LaRhGa3 (I4mm), (100) surface, 4.3 Å film | HSE | theoretical band gap: 0.00 eV
L10 NbIr, Bi substituting for Ir, 1 in 16 | r²SCAN | near-Fermi-level density of states (DOS, window half-width ≈ 0.4 eV): 0.687 states/eV per atom
monoclinic Cd2 Se1 Te3 Zn2 (Pm), neutral Cd_Zn (next to 1 Se and 3 Te), 32-atom supercell, elemental reference states | HSE (remark: doubtful: it includes the strain energy of another functional's geometry) | E_f: 0.14 eV
tetragonal Ba2 H2 Te1 (I4/mmm) | HSE | theoretical direct band gap: 2.452 eV
(010) monoclinic N3 Sc1 W1 surface (P2₁/m), 3.5-Å-thick slab | optB88-vdW | theoretical band gap: 1.33 eV
rhombohedral Cd1 Hg2 S5 Zn2 (R3m), Bi_Cd, site fraction 1/4 | rev-vdW-DF2 | theoretical energy gap between occupied and unoccupied states: 0.000 eV
monoclinic B1 La2 Pd6 Sn1 (C2/m), neutral V_Pd, periodic cell with 30 atoms | GGA-PBEsol | near-Fermi-level density of states (DOS, window half-width ≈ 0.4 eV): 0.486 states/eV per atom
Cr2 Pd1 Te6, 2D sheet | GGA-PBEsol (remark: doubtful: the moment doesn't fit the electron count, so bands are partly filled on this k-mesh) | maximum site-projected spin moment: 2.746 Bohr magnetons
monoclinic C4 Ge1 Si14 Sn1 (Pm) | vdW-DF-cx | near-Fermi-level density of states (DOS, window half-width ≈ 0.4 eV): 0.082 states/eV per atom
alpha-As₂Te₃, vanadium-on-arsenic substitution (6-fold site), site fraction 1/12 | SOGGA11 | total magnetic moment per cell: 2.001 Bohr magnetons | maximum site-projected spin moment: 1.810 Bohr magnetons
tetragonal As1 Ga4 N1 P2 (P-4m2) | r²SCAN | unit-cell edge length a: 3.744 Å | c: 10.41 Å
(110) tetragonal Cr1 Rh8 surface (I4/mmm), 11.3-Å-thick slab | PET-OMat-S (machine-learned potential) | surface energy: 2.37 J m-2
hexagonal Au2 Ca1 Pd3 (P6/mmm), Cd_Ca, site fraction 1/6 | r²SCAN | near-Fermi-level density of states (DOS, window half-width ≈ 0.4 eV): 0.530 states/eV per atom
hexagonal Ga2 Se1 Te1 (P6₃mc), Bi_Te, biaxial ε∥ = +0.8% on (0001), doping level 1/8 | PET-OMat-S (machine-learned potential) (remark: doubtful: it includes the strain energy of another functional's geometry) | substitution energy E_sub: 1.40 eV
Cs2TcBr6 (Fm-3m) | optB88-vdW | near-Fermi-level density of states (DOS, window half-width ≈ 0.2 eV): 1.498 states/eV per atom
La1 O2 Y1, film with its surfaces parallel to the (11-20) planes, around 13 Å in thickness, indices relative to the ordered structure's axes, outermost La exchanged for Sc | GGA-PBEsol | near-Fermi-level density of states (DOS, window half-width ≈ 0.2 eV): 0.337 states/eV per atom
monoclinic As1 Au2 Ba4 P1 (P2/m), neutral V_As, periodic cell with 32 atoms | BEEF-vdW (remark: doubtful: the moment doesn't fit the electron count, so bands are partly filled on this k-mesh) | total magnetic moment per cell: 0.703 Bohr magnetons | maximum site-projected spin moment: 0.008 Bohr magnetons
rhombohedral F6 Ni1 Rh1 (R-3), Mg_Ni, site fraction 1/4 | HSE (remark: doubtful) | theoretical largest gap near EF: 1.952 eV
InGa3AlP5 (Cm), (010) surface, 5.9 Å film | HSE12 (remark: doubtful: it includes the strain energy of another functional's geometry) | surface energy: 0.90 J m-2
A15 Nb3Sn (Pm-3n) | rMS-RPBEl | near-Fermi-level density of states (DOS, window half-width ≈ 0.4 eV): 1.131 states/eV per atom
Ba2Mg3Ag (R-3m), Sr substituting for Ba, 1 in 8 | HISS | near-Fermi-level density of states (DOS, window half-width ≈ 0.4 eV): 0.727 states/eV per atom
triclinic Fe1 Rh2 Se4 (P-1) | r²SCAN | near-Fermi-level density of states (DOS, window half-width ≈ 0.4 eV): 0.334 states/eV per atom | maximum site-projected spin moment: 3.293 Bohr magnetons
cubic Al1 Nb6 Pt1 (Pm-3) | GGA-PBEsol | theoretical band gap: 0.00 eV
sinoite (Si₂N₂O), Mn_Si, site fraction 1/16 | r²SCAN | substitution energy E_sub: 4.21 eV